Simulation summary

DFT (r2SCAN) gives orthorhombic lanthanum hydroxycarbonate in P212121, orthorhombic a conduction-band effective mass of 10.00 m_0.
DFT (r2SCAN) predicts that ZrIrCu2 in I4/mmm has a density of states at the Fermi energy including spin-orbit interaction of 0.33 per eV per atom and an E_coh (SOC) of 5.36 eV/atom.